Calculated properties

Crystal, Symmetry, Case, Method, Result
RbBeVS₄, I4̄, -, r²SCAN+rVV10, average volume per atom 23.6 Å³ per atom
iron(III) phosphate (FePO₄), Fddd, -, DFT-r2SCAN, calculated minimum vertical gap between the valence and conduction bands 2.48 eV
Rb₂LiFeF₆, P3̄m1, -, r²SCAN+U, largest local moment 4.06 Bohr magnetons; magnetization 0.00 T; energy by which FM order is favored over the best competing order -1 meV per magnetic atom
RbCrSe2, R-3m, -, DFT-r2SCAN, average volume per atom 24.9 Å³ per atom
scandium oxide chloride (ScOCl), Pmmn, temperature: 300, "Boltzmann equation in PET-MAD, on a structure that the potential relaxed and DFT didn't", "directionally averaged lattice contribution to the thermal conductivity at 300 K (MLFF + BTE) 8.73 W/(m·K); MLIP-BTE lattice thermal conductivity κ_L in the best-conducting direction at 300 K 15.43 W/(m·K); lattice thermal conductivity along the least conductive direction at 300 K (BTE, machine-learned potential) 0.49 W/(m·K); ratio of maximum to minimum directional lattice thermal conductivity at 300 K from the Boltzmann transport equation with a machine learning interatomic potential 31.26; average lattice thermal conductivity without isotope scattering at 300 K from the Boltzmann transport equation with a machine-learned interatomic potential 8.85 W/(m·K); phonon ⟨Γ/ω⟩ at 300 K (MLIP, BTE) 4.4 %"
Cs2Rb2BiH, Cmc21, -, r²SCAN+rVV10, E_form -0.43 eV/atom
LaAu₃O₃, R3̄c, -, DFT-HSE06, calculated minimum vertical gap between the valence and conduction bands 2.81 eV
(H3O)KSO4, Pna21, -, r²SCAN+rVV10, average volume per atom 11.3 Å³ per atom